Computed values

rhombohedral germanium triphosphide (GeP3) (R-3m, No. 166), at the lattice parameters of SnP3 by PBEsol -> average nearest-neighbor distance 2.334 Å, Ge-site bond length averaged over the 6 nearest neighbours 2.770 Å
rock-salt ScSe (Fm-3m), +1.5% uniaxial strain along [110], other dimensions held by PBEsol -> average nearest-neighbor distance 2.697 Å, shortest Se–neighbor distance in the first coordination shell 2.697 Å, longest Se–neighbour distance in the first coordination sphere 2.718 Å
tetragonal ScInN2 (P4/mmm, No. 123), +3.6% shear deformation between [001] and [110] by r2SCAN -> average nearest-neighbor distance 2.290 Å, shortest In–neighbor distance in the first coordination shell 2.290 Å, longest In–neighbour distance in the first coordination sphere 2.312 Å
Rb2Te (Fm-3m), on the lattice of Rb2Se by r2SCAN -> average nearest-neighbor distance 3.487 Å, Te-site bond length averaged over the 8 nearest neighbours 3.487 Å
cubic rubidium bromide (RbBr) (Fm-3m, No. 225), at the lattice parameters of RbCl by PBEsol -> average nearest-neighbor distance 3.273 Å, Br-site bond length averaged over the 6 nearest neighbours 3.273 Å
nickeline (nickel monoarsenide) (P63/mmc, No. 194), +2% (11-20) biaxial strain, out-of-plane dimension fixed by PBEsol -> average nearest-neighbor distance 2.446 Å, shortest Ni–neighbor distance in the first coordination shell 2.446 Å, longest Ni–neighbour distance in the first coordination sphere 2.520 Å
zinc-blende beryllium telluride, +2.25% (001) biaxial strain, out-of-plane dimension fixed by PBEsol -> average nearest-neighbor distance 2.467 Å, shortest Te–neighbor distance in the first coordination shell 2.467 Å, longest Te–neighbour distance in the first coordination sphere 2.467 Å
wurtzite boron monophosphide, +2% (0001) biaxial strain, out-of-plane dimension fixed by PBEsol -> average nearest-neighbor distance 1.982 Å, shortest B–neighbor distance in the first coordination shell 1.982 Å, longest B–neighbour distance in the first coordination sphere 1.984 Å
tetragonal SnSiO4 (I-4, No. 82), at the lattice parameters of GeSiO4 by r2SCAN -> average nearest-neighbor distance 1.675 Å, Sn-site bond length averaged over the 4 nearest neighbours 1.936 Å
rhombohedral ZnHgSeTe (R3m, No. 160), at the lattice parameters of CdHgSeTe by PBEsol -> average nearest-neighbor distance 2.688 Å, Zn-site bond length averaged over the 4 nearest neighbours 2.679 Å
hexagonal YAuO2 (P63/mmc, No. 194), at the lattice parameters of ScAuO2 by PBEsol -> average nearest-neighbor distance 2.005 Å, Y-site bond length averaged over the 6 nearest neighbours 2.143 Å
AuAgLi2 (Fm-3m), on the lattice of AuAgZn2 by PBEsol -> average nearest-neighbor distance 2.703 Å, Li-site bond length averaged over the 8 nearest neighbours 2.703 Å
zinc-blende aluminum monophosphide, +1.5% shear deformation between [001] and [110] by PBEsol -> average nearest-neighbor distance 2.365 Å, shortest P–neighbor distance in the first coordination shell 2.365 Å, longest P–neighbour distance in the first coordination sphere 2.378 Å
orthorhombic OsC2 (Immm, No. 71), at the lattice parameters of OsB2 by r2SCAN -> average nearest-neighbor distance 1.669 Å, C-site bond length averaged over the 3 nearest neighbours 1.913 Å
NiAs-type PtSn (P63/mmc, No. 194), -3.6% (0001) biaxial strain, out-of-plane dimension fixed by PBEsol -> average nearest-neighbor distance 2.668 Å, shortest Pt–neighbor distance in the first coordination shell 2.668 Å, longest Pt–neighbour distance in the first coordination sphere 2.721 Å
rhombohedral KYO2 (R-3m, No. 166), at the lattice parameters of KLaO2 by PBEsol -> average nearest-neighbor distance 2.523 Å, Y-site bond length averaged over the 6 nearest neighbours 2.389 Å
Ni3Ti2S2 (R-3m), on the lattice of Ni3Sn2S2 by PBEsol -> average nearest-neighbor distance 2.342 Å, average Ti-site bond length (first coordination sphere) 2.709 Å
rhombohedral silver hydrogen difluoride (AgHF2) (R-3m, No. 166), at the lattice parameters of NaHF2 by PBEsol -> average nearest-neighbor distance 1.419 Å, Ag-site bond length averaged over the 6 nearest neighbours 2.320 Å
sphalerite zinc monoselenide, +2% (111) biaxial strain, out-of-plane dimension fixed by PBEsol -> average nearest-neighbor distance 2.459 Å, shortest Se–neighbor distance in the first coordination shell 2.459 Å, longest Se–neighbour distance in the first coordination sphere 2.475 Å
NaCl-type strontium monosulfide, +3% shear deformation between [001] and [110] by PBEsol -> average nearest-neighbor distance 2.984 Å, shortest Sr–neighbor distance in the first coordination shell 2.984 Å, longest Sr–neighbour distance in the first coordination sphere 2.984 Å
Hf2TiN3 (P-3m1), on the lattice of Hf2TiC3 by PBEsol -> average nearest-neighbor distance 2.243 Å, N-site bond length averaged over the 6 nearest neighbours 2.255 Å
hcp hafnium metal (P63/mmc, No. 194), +4.5% shear deformation between [0001] and [11-20] by PBEsol -> average nearest-neighbor distance 3.038 Å, shortest Hf–neighbor distance in the first coordination shell 3.038 Å, longest Hf–neighbour distance in the first coordination sphere 3.161 Å